DFT results

| compound | lab value | theory | result |
|---|---|---|---|
| B1 yttrium monosulfide | density 4.92 g/cm³ (cubic) | r²SCAN | density 4.76 g/cm³; energy above competing phases -45 meV/atom; cohesive energy 5.80 eV/atom; states at Fermi level 0.45 per eV per atom |
| Al on Al(100), at 250 K and 100 ML/s | - | VASP (PBE) | descent barrier 0.308 eV; log10 of the islands per cm² 12.68; seed left bare at 1 ML 12.5 %; atoms swapped into the seed 0.0 % |